Calculated properties

[r2SCAN] Fr2KGa3F12 (R-3m): atomic volume = 16.6 Å³ per atom
[r2SCAN] SrYSn6 (P4/mmm): (ρλ)_max (worst transport axis) = 13.4 ×10⁻¹⁶ Ω m²
[r²SCAN+rVV10] RbLiCrTe₃ (P2₁/m, no. 11): atomic volume = 29.4 Å³ per atom
[r²SCAN+SOC] Rb₂LiSb (Cmcm, no. 63): SOC-induced valence-band spin splitting = 0.00 meV, valence-band linear Rashba/Dresselhaus spin-splitting coefficient = 0.00 eV Å, conduction-electron spin splitting = 0.00 meV, linear spin-splitting coefficient of the conduction band = 0.00 eV Å
[r2SCAN] Na₈Cu₅O₁₀ (Cm, no. 8): average Bader charge of Na = 0.86 e, average Bader charge of Cu = 1.06 e, average Bader charge of O = -1.22 e
[r2SCAN] TiPd4Au4 (I4/mmm): DOS at E_F with SOC = 0.27 per eV per atom
[r2SCAN] Mg₄NbPt₅ (P4/mmm, no. 123): theoretical energy gap = 0.00 eV
[r2SCAN] SmCo4B4 (P42/n): average Bader volume of Sm = 15.9 Å^3, average Bader volume of Co = 10.5 Å^3, average Bader volume of B = 8.5 Å^3